vdW-DF3-opt2 run on orthorhombic Ge2As2O in Cmc21 finished: calculated lowest direct bandgap = 0.707 eV
N12 run on orthorhombic Cs2KNaOI2 in Immm, -2.4% equibiaxial strain in (001) finished: calculated lowest direct bandgap = 1.713 eV
HSE06 run on monoclinic CaMg3Se4 in Cm, at 1 gigapascals finished: calculated lowest direct bandgap = 2.682 eV
B1WC run on orthorhombic ordered In0.5Ga0.5P in Cmmm, at 1.5 gigapascals finished: calculated lowest direct bandgap = 1.899 eV; vs measured: In0.5Ga0.5P (alloy, F-43m) at ambient pressure: band gap = 1.92 eV (298 K, totally disordered alloy, near 1:1 Ga:In)
mTASK run on rhombohedral ordered In0.25Al0.75As0.5Sb0.5 in R3m, (0001) biaxial strain, ε∥ = +3%, ε⊥ = 0 finished: calculated lowest direct bandgap = 1.344 eV
TASK run on orthorhombic Sc2S2Se in Immm finished: calculated lowest direct bandgap = 2.412 eV
HSE06 run on trigonal In2GaPAs2 in P3m1 finished: calculated lowest direct bandgap = 0.625 eV, mh* (harmonic average over directions) = 0.112 m₀
B3LYP run on tetragonal Sc2InN3 in I4/mmm, +1.5% equibiaxial strain in (001) finished: calculated lowest direct bandgap = 2.095 eV
HSE06 run on orthorhombic ordered Hg0.5Zn0.5O in C222 finished: calculated lowest direct bandgap = 0.286 eV
HSE06 run on tetragonal CsRbK2OI2 in I4mm finished: calculated lowest direct bandgap = 2.484 eV, mh* (harmonic average over directions) = 2.066 m₀
HISS+SOC run on HgCd2Zn3Te6 in P3m1 finished: calculated lowest direct bandgap = 1.241 eV, mh* (harmonic average over directions) = 0.196 m₀, modulus of rigidity (Hill average) = 20.22 GPa, E_Hill = 53.03 GPa, elastic stiffness constant C11 = 76.62 GPa, elastic stiffness constant C12 = 31.93 GPa
evGW0@r2SCAN run on monoclinic Sr2YSbO6 in C2/m, using the Sr2ScSbO6 cell parameters finished: calculated lowest direct bandgap = 7.396 eV